First-principles data

monoclinic hafnium titanate(001) slab in P2/c, #13, film 5.0 angstroms in thickness; DFT (PBEsol); average nearest-neighbour interatomic distance: 1.924 angstrom; extent of the slab's atomic coordinates along the surface normal: 3.516 angstrom; smallest interatomic separation: 1.825 angstrom
rhombohedral GST124 in R3m, #160; HSE06 hybrid DFT; theoretical electronic band gap: 0.36 eV
LuLaPt2Bi2 in R3m, neutral La-on-Pt antisite (next to 4 Bi, 1 La and 3 Lu), 24-atom cell, from the pure elements; DFT (PBE); energy of formation: 4.92 eV
InGaS2 in P-3m1, sheet, 2 layers; PET-OMat-S+D3(BJ) (machine-learned potential); cleaving energy: 0.33 J/m^2
ScLuAl2O6 in P-3m1, Cl substituting for O (site 1 of 3), 1 in 18; r2SCAN meta-GGA; substitution energy: 6.06 eV
IrCoAl2 in Fm-3m, (110) surface, 12.4 Å film; DFT (PBEsol); average nearest-neighbour interatomic distance: 2.481 angstrom; extent of the slab's atomic coordinates along the surface normal: 10.54 angstrom; smallest interatomic separation: 2.415 angstrom
HfZrSe2Te2 in P2/m; PBE+D3(BJ); unit-cell edge length a: 6.409 angstrom; b: 3.791 angstrom; c-axis lattice parameter: 6.580 angstrom; volumetric mass density: 7.098 g/cm³; average nearest-neighbour interatomic distance: 2.741 angstrom; β angle of the conventional unit cell: 92.39 °
sodium chloride(110) slab, film 9.9 angstroms in thickness; DFT (PBE); ionization potential (IP): 6.20 eV [experimental value: NaCl (Fm-3m): ionisation energy = 9 eV]